Calculated properties

According to r²SCAN+rVV10, Pnma SrRuO3(100) on P-43m Cu3TaS4(110) (remark: this method failed a lab check: work of separation) has a work of separation per unit area of 1.44 J/m2.
At the r²SCAN+rVV10 level, ZrSeS/palladium diselenide bilayer shows an E_bind of 13.94 meV/Å², an interface spacing of 3.233 Å and an interface dipole of 0.10 eV.
According to r²SCAN+rVV10 with HSE06 band edges, P63/mmc MoSe2(0001) on C2/m Al2O3(100) has a VBM of MoSe₂ relative to Al₂O₃ of 2.48 eV and a CBM of MoSe₂ relative to Al₂O₃ of -2.76 eV.
According to HSE06 + SOC, In0.1875Al0.8125P/AlAs0.9375P0.0625 on GaAs(001) has a CBM of AlAs₀.₉₃₇₅P₀.₀₆₂₅ relative to In₀.₁₈₇₅Al₀.₈₁₂₅P of 0.227 eV, a VBM of In₀.₁₈₇₅Al₀.₈₁₂₅P relative to AlAs₀.₉₃₇₅P₀.₀₆₂₅ of -0.279 eV, a calculated bandgap of In₀.₁₈₇₅Al₀.₈₁₂₅P of 2.039 eV and a calculated bandgap of AlAs₀.₉₃₇₅P₀.₀₆₂₅ of 1.987 eV.
According to r²SCAN+rVV10 with HSE06 band edges, P2/c ScTaO4(010) on P-1 Ca2V2O7(100) has a VBM of ScTaO₄ relative to Ca₂V₂O₇ of 0.29 eV and a CBM of ScTaO₄ relative to Ca₂V₂O₇ of 1.58 eV.
When W on CdTe is measured, the Schottky barrier for holes is 1.05 eV. According to r²SCAN with HSE06 band edges, the tungsten/cadmium telluride (110) contact (remark: this method failed a lab check: a barrier's change between two contacts on one III–V crystal; this method failed a lab check: a barrier's change between two nitrides or other such compounds on Si or Ge) has an electron barrier height of -0.24 eV and a hole barrier height of 1.48 eV.
At the r²SCAN+rVV10 level, niobium(110) [Im-3m] on an aluminum(110) [Fm-3m] substrate shows a work of separation per unit area of 3.62 J/m2, a shortest distance across the interface of 2.70 Å and a contact potential of 0.55 eV.
According to r2SCAN, largely disordered RuSc on an a-ZrO₂ substrate, with 2 O/nm² at the interface (remark: a learned potential made the glass) has a work function Φ of the detached electrode of 3.424 eV and a work per unit area to separate the interface without relaxation of 4.970 J/m2.
At the r²SCAN+rVV10 level, Pm-3m CoGa(110) on I4/mcm AgAuF4(110) (remark: this method failed a lab check: work of separation) shows a work of separation per unit area of 1.14 J/m2.
At the r2SCAN level, interstitial H at the Pt(001)/GaAs(001) interface (1.56×10¹⁴ per cm²) (remark: an idealized interface; this method failed its lab check on Si and Ge) shows an energy of an interstitial in bulk GaAs relative to the main interface site of 1.90 eV, a ΔE (interface interstitial minus main interface site) of 0.00 eV and an energy of an interstitial in Pt away from the interface, relative to the main interface site of 0.61 eV.
According to r²SCAN+rVV10, Fm-3m Rh(111) on I4/mcm W5Si3(101) has a work of separation per unit area of 5.41 J/m2, a shortest distance across the interface of 2.35 Å and a contact potential of 0.39 eV.
According to r²SCAN+rVV10, FeCo(110) [Pm-3m] on an iron(110) [Im-3m] substrate has a work of separation per unit area of 5.96 J/m2, a shortest distance across the interface of 2.45 Å and a contact potential of -0.03 eV.